Calculated properties

rev-vdW-DF2 predicts that the reaction Cu(cod)* → Cu* + cod* on Al/Cu-terminated θ-CuAl2(101) (cod: 1,5-cyclooctadiene) (remark: this method puts whole depositions too far uphill) has a reaction energy (each species adsorbed separately) of 0.05 eV.
r2SCAN+rVV10//rev-vdW-DF2 gives CH3CH* dissociation into CH3* and CH* on Ir(100) (remark: not checked against measurements) a reaction energy (each species adsorbed separately) of -0.69 eV.
rev-vdW-DF2 predicts that SiCl2OCH(CH3)2* → CH3CH(CH3)O* + SiCl2* on Si/Ti-terminated Ti5Si3(0001) (remark: not checked against measurements; the program warned about an electronic state) has a reaction energy (each species adsorbed separately) of -1.20 eV.
r2SCAN+rVV10//rev-vdW-DF2 gives the reaction Hf(MeCp)2* → Hf(cyclo[C(CH2)CHCHCHCH])(MeCp)* + H* on Si-terminated HfSi(210) (axes b < c < a) (remark: this method puts whole depositions too far uphill; an adsorbate's ring lies on the surface, and has nearly left its metal) a reaction energy (each species adsorbed separately) of -0.17 eV.